First-principles data

| Formula | Space group | Case | Theory | Volume [Å³ per atom] |
|---|---|---|---|---|
| orthorhombic yttrium monocarbide | Cmc21 | - | r²SCAN+rVV10 | 16.6 |
| monoclinic Ag2Be2SnS5 | P2/m | - | r²SCAN+rVV10 | 18.1 |
| perovskite CoInO3 | Pnma | NSP calculation | r²SCAN+U | 9.8 |
| orthorhombic La3Nb2Ge2 | Cmmm | - | r2SCAN | 26.1 |
| monoclinic LuZrO3F | Pc | - | r2SCAN | 12.1 |
| tetragonal NbV3Mn6 | P4/mmm | - | r2SCAN | 14.2 |
| orthorhombic TiSeF8 | Immm | - | r²SCAN+rVV10 | 12.7 |
| hexagonal Co10Ge3Si3 | P-62m | - | r2SCAN | 11.5 |